DFT results

According to RPA@PBEsol//r²SCAN+rVV10, HCl adsorbed on Ge(100)-(2×1), with one H on each dimer atom (coverage 0.78 per nm², intact) (remark: not checked against measurements) has an adsorption energy (negative if bound) of -0.14 eV.